Crystal; Space group; System; Functional; Remark; Result
hexagonal lithium peroxide; -; shear strain of +4.5% between the [0001] and [11-20] directions; GGA-PBEsol; -; "elastic strain energy 1.901 meV per atom; stress in shear 1.695 GPa"
CsRbCd2P2; P4mm, no. 99; (001) biaxial strain, ε_∥ = +1.6%, ε_⊥ = 0; DFT-LDA; -; theoretical E_gap 0.28 eV
RhNiHg2; P4/mmm, no. 123; in the RhNiZn2 lattice; WC; -; "DOS within ~0.2 eV of E_F 0.271 states/eV per atom; mean magnitude of the group velocity on the Fermi surface 6.653 10⁵ m/s; largest local spin magnetic moment μ_spin 0.000 μ_B"
Zr2AgZn; P4/mmm, no. 123; -; r2SCAN+SOC; -; average volume per atom 19.1 Å3/atom
AgScGeS4; I-4, no. 82; in the AgAlGeS4 lattice; PET-OMAD-S (machine-learned potential); -; lowest optical-branch frequency at the BZ center (negative for an imaginary mode) 46.93 cm^-1
CoPS4; C2/m; -; HSEsol; -; theoretical E_gap 1.30 eV
CsLiGeF6; P312; -1.5% biaxial strain in the (0001) plane; GGA-PBEsol; -; "elastic strain energy 1.229 meV per atom; ⟨σ_∥⟩ (tension positive) -0.803 GPa"
Sc2FeRuIn2; Amm2, no. 38; -; GGA-PBEsol; -; energy of mixing ΔE_mix (reference states: ScRuIn and ScFeIn, both in space group I4mm) 5.511 meV per atom
Cd4ZnS2Te3; R3m, no. 160; -; PBE0; -; theoretical E_gap 1.61 eV
ZrNbGa2Sb2; P4mm, no. 99; -; r2SCAN+SOC; -; average volume per atom 20.5 Å3/atom
ZrZnSb2; Amm2, no. 38; in the ZrAlSb2 lattice; r2SCAN meta-GGA; -; "DOS within ~0.2 eV of E_F 0.579 states/eV per atom; ħω_p (directional average) 4.918 eV; direction-averaged ρλ 13.59 10⁻¹⁶ Ω m²"
AgSbS; C2/m, no. 12; at 4.5 GPa; PET-MAD-S 1.6+D3(BJ) (machine-learned potential); -; average volume per atom 21.4 Å3/atom
Cs6OS2; P-3m1, no. 164; -; MACE-MPA-0 (machine-learned potential); -; enthalpy of formation -0.95 eV per atom
Hg2Zn3CdSe6; P1, no. 1; -; HSE06 hybrid DFT; -; average volume per atom 26.0 Å3/atom
RbC; P-62m, no. 189; -; r2SCAN+D4; -; low-frequency dielectric constant 7.8
Re3Ag; Cmmm, no. 65; -; GGA-PBEsol; -; average volume per atom 15.2 Å3/atom
Mg2Be2SSe3; P3m1, no. 156; -; GGA-PBEsol; -; enthalpy of formation -0.99 eV per atom
RuSeF; P3m1, no. 156; in the RuSF lattice; r2SCAN-L; -; total magnetic moment per atom 0.33 μ_B/atom
Ca3AgGa2; P4/mmm, no. 123; -; DFT-LDA; -; DOS within ~0.2 eV of E_F 0.470 states/eV per atom
SrLi2SiTe4; I222, no. 23; -; PET-OMat-S (machine-learned potential); -; enthalpy of formation -0.86 eV per atom
CaAg2Ga4; I4/mmm, no. 139; -; HSE06 hybrid DFT; without LO-TO splitting; top zone-centre optical mode 221 cm^-1
Sr2Zn3O5; Immm, no. 71; -; rigid-ion Morse (force field); -; K_0 113 GPa
rhombohedral aluminum carbide; -; (10-10) in-plane biaxial strain of +1%; GGA-PBEsol; -; "elastic strain energy 2.479 meV per atom; ⟨σ_∥⟩ (tension positive) 3.449 GPa"
LaTi2InC; P4/mmm; on the lattice of LaTi2AlC; HSE06 hybrid DFT; doubtful: the cells may be in different spin or electronic states, so their differences needn't come from the stated change; DOS within ~0.2 eV of E_F 0.455 states/eV per atom
AlRu2B2; P4/mbm, no. 127; -; MACE-MPA-0 (machine-learned potential); "doubtful: it relaxed to a cell whose proportions differ from the given one's by over 8%; without LO-TO splitting"; top zone-centre optical mode 643 cm^-1
1T-PdSe2; P-3m1; +2.25% shear strain between [0001] and [1-100]; r2SCAN meta-GGA; -; "average nearest-neighbour interatomic distance 2.526 Å; smallest first-neighbour distance of palladium 2.526 Å; longest Pd bond length in the first coordination shell 2.529 Å"
CdAu2Al; Cm, no. 8; -; PET-OMAD-S (machine-learned potential); -; enthalpy of formation -0.23 eV per atom
Sc2NbB6; P6/mmm, no. 191; -; DFT-LDA; -; DOS within ~0.2 eV of E_F 0.172 states/eV per atom
Hf4AlC2Se; P-6m2; -; PET-OMAD-S (machine-learned potential); -; enthalpy of formation -0.99 eV per atom
Sc2PbSb; R-3m, no. 166; -; r2SCAN meta-GGA; -; average volume per atom 26.0 Å3/atom
BeMg3SeTeS2; Cm, no. 8; -0.8% [010] uniaxial strain; r2SCAN meta-GGA; -; low-frequency dielectric constant 7.3
RbIrTe2; P63/mmc, no. 194; -; r2SCAN meta-GGA; without LO-TO splitting; top zone-centre optical mode 175 cm^-1